Simulation summary

With rev-vdW-DF2, we obtain for SiGeC3 in Cm (remark: doubtful: the cell and its end members may not have kept one structure) an energy relative to the composition-weighted average of Si2C3 and Ge2C3 in their C2/m forms of 10.19 meV/atom.